compound & system & method & remark & reaction energy (from the separated reactants to the adsorbed products) [eV] \\
\hline
amorphous HfO2 with 6.7×10¹⁴ OH/cm² & reaction O-H* + Hf(NMe2)4 → O-Hf(NMe2)3* + HNMe2 (Hf(NMe2)4 = tetrakis(dimethylamido)hafnium) at a full inhibitor layer of benzoic acid (bound by PhCOOH + OH* → C7H5O2* + H2O; 5.0 per nm²), less one molecule per cell,, A = 1.19 nm² per cell & HSE06-D3(BJ)//r2SCAN+rVV10 & not checked against measurements; a surface atom is drawn up, over an unknown barrier; one patch of a glass that a learned potential made; the inhibitors move aside, over an unknown barrier & 1.39 \\